Calculations on orthorhombic RbLi2BrCl2 (space group Immm, no. 71) (-1.6% uniaxial strain along [010]) with r2SCAN yield a calculated band gap of 5.7 eV. Calculations on tetragonal Ti5Ru3 (space group P4/mmm, no. 123) (+2.4% biaxial strain in the (100) plane, other dimensions held) with HSE06 yield a calculated band gap of 0.0 eV. With HSE06, we obtain for Ruddlesden-Popper barium orthostannate (space group I4/mmm, no. 139) a calculated band gap of 4.4 eV. Calculations on monoclinic Pt2BiN3 (space group P2_1, no. 4) with HSE06 yield a calculated band gap of 0.0 eV. With HSE06, we obtain for Ga5Sb2AsSe3 (space group Pmm2) a calculated band gap of 1.0 eV. Calculations on tetragonal K2Mg2SbBi (space group I-4m2, no. 119) with DD-PBE0 yield a calculated band gap of 1.3 eV. With HSE06, we obtain for polar orthorhombic zirconia (+3% shear strain between [010] and [100]) a calculated band gap of 5.5 eV. Experimentally, ZrO2 (phase not stated) has a band gap of 5.8 eV (gate oxide). Calculations on cubic LiVRuSi (space group F-43m, no. 216) (on the lattice of LiTaRuSi) with HSE06 yield a calculated band gap of 1.0 eV.